| crystal | symmetry | system | functional | calculated smallest direct gap [eV] |
|---|---|---|---|---|
| Li2CN2 | I4/mmm | at 6 GPa | PW91 | 3.907 |